the P-4m2 phase of Si3Ge with vanadium substituted for 6.25% of its germanium atoms (7.5×10²⁰ dopants per cm³) (ordered alloy, periodic array of neutral dopants, at the undoped r2SCAN lattice, no spin-orbit coupling) was studied in r²SCAN (remark: not checked against measurements; the conduction band edge is ill-defined), where its shift on doping of the lowest level into which the conduction band edge splits (minority spin) equals -0.186 eV, its spectral weight of the lowest level into which the conduction band edge splits (minority spin) equals 38 %, its shift on doping of the second-lowest level into which the conduction band edge splits (minority spin) equals 0.264 eV and its spectral weight of the second-lowest level into which the conduction band edge splits (minority spin) equals 50 %.

crystalline ZnTe (F-43m) containing 6.25 N_Te impurities per hundred Te sites (1.1×10²¹ cm⁻³) (periodic array of neutral dopants, at the undoped r2SCAN+rVV10 lattice, no spin-orbit coupling) was studied in LAK on r2SCAN geometries (remark: not checked against measurements), where its shift on doping of the lowest level into which the conduction band edge splits equals -0.636 eV, its spectral weight of the lowest level into which the conduction band edge splits equals 71 %, its shift on doping of the second-lowest level into which the conduction band edge splits equals 0.806 eV, its spectral weight of the second-lowest level into which the conduction band edge splits equals 15 %, its shift on doping of the third-lowest level into which the conduction band edge splits equals 1.204 eV and its spectral weight of the third-lowest level into which the conduction band edge splits equals 10 %.

Within r²SCAN, ZnO:Ta (P63mc, [Ta] = 2.6×10²¹ cm⁻³, 6.25% of Zn sites) (periodic array of neutral dopants, at the undoped r2SCAN lattice, site symmetry 1, no spin-orbit coupling) (remark: not checked against measurements; the host is distorted throughout the cell; another form is close in energy, and other methods may prefer it; its carriers are neither clearly free nor bound; the conduction band edge is ill-defined) is found to have a shift on doping of the lowest level into which the conduction band edge splits of -0.615 eV, a spectral weight of the lowest level into which the conduction band edge splits of 60 %, a shift on doping of the second-lowest level into which the conduction band edge splits of 1.254 eV and a spectral weight of the second-lowest level into which the conduction band edge splits of 25 %.

Within TASK on r2SCAN geometries, Te_P-doped InAlP2 (P-4m2) at 6.25% site fraction, 1.4×10²¹ Te/cm³ (ordered alloy, periodic array of neutral dopants, at the undoped r2SCAN lattice, no spin-orbit coupling) (remark: not checked against measurements; the conduction band edge is ill-defined) is found to have a shift on doping of the lowest level into which the conduction band edge splits of -0.495 eV, a spectral weight of the lowest level into which the conduction band edge splits of 40 %, a shift on doping of the second-lowest level into which the conduction band edge splits of 0.064 eV, a spectral weight of the second-lowest level into which the conduction band edge splits of 49 %, a shift on doping of the third-lowest level into which the conduction band edge splits of 0.280 eV and a spectral weight of the third-lowest level into which the conduction band edge splits of 9 %.

Within TASK on r2SCAN+rVV10 geometries, 2H-MoSe2 (P63/mmc) substitutionally doped with silicon to 6.7×10²⁰ cm⁻³ (2.08% of the selenium sites) (bulk layered crystal, periodic array of neutral dopants, at the undoped r2SCAN+rVV10 lattice, no spin-orbit coupling) (remark: not checked against measurements) is found to have a shift on doping of the lowest level into which the conduction band edge splits of -0.067 eV, a spectral weight of the lowest level into which the conduction band edge splits of 31 %, a shift on doping of the second-lowest level into which the conduction band edge splits of 0.036 eV, a spectral weight of the second-lowest level into which the conduction band edge splits of 55 %, a shift on doping of the third-lowest level into which the conduction band edge splits of 0.149 eV and a spectral weight of the third-lowest level into which the conduction band edge splits of 8 %.

Within TASK on r2SCAN geometries, Ge-site-doped SiGe (F-43m) with 3.7×10²⁰ O atoms per cm³ (1.56% of that sublattice) (ordered alloy, periodic array of neutral dopants, at the undoped r2SCAN lattice, site symmetry mm2, no spin-orbit coupling) (remark: not checked against measurements) is found to have a shift on doping of the lowest level into which the conduction band edge splits of -0.040 eV, a spectral weight of the lowest level into which the conduction band edge splits of 83 %, a shift on doping of the second-lowest level into which the conduction band edge splits of 0.086 eV and a spectral weight of the second-lowest level into which the conduction band edge splits of 8 %.

As-site-doped AlAs (F-43m) with 6.8×10²⁰ S atoms per cm³ (3.12% of that sublattice) (periodic array of neutral dopants, at the undoped r2SCAN lattice, no spin-orbit coupling) was studied in HSE06 on r2SCAN geometries (remark: not checked against measurements), where its shift on doping of the lowest level into which the conduction band edge splits equals -0.142 eV, its spectral weight of the lowest level into which the conduction band edge splits equals 30 %, its shift on doping of the second-lowest level into which the conduction band edge splits equals -0.030 eV and its spectral weight of the second-lowest level into which the conduction band edge splits equals 67 %.

Within LAK on r2SCAN geometries, c-Si (Fd-3m) at a substitutional Ti doping level of 3.9×10²⁰ cm⁻³ (atomic fraction 0.781%) (periodic array of neutral dopants, at the undoped r2SCAN lattice, no spin-orbit coupling) (remark: not checked against measurements) is found to have a shift on doping of the lowest level into which the conduction band edge splits of -0.114 eV, a spectral weight of the lowest level into which the conduction band edge splits of 52 %, a shift on doping of the second-lowest level into which the conduction band edge splits of 0.109 eV, a spectral weight of the second-lowest level into which the conduction band edge splits of 30 %, a shift on doping of the third-lowest level into which the conduction band edge splits of 0.211 eV and a spectral weight of the third-lowest level into which the conduction band edge splits of 13 %.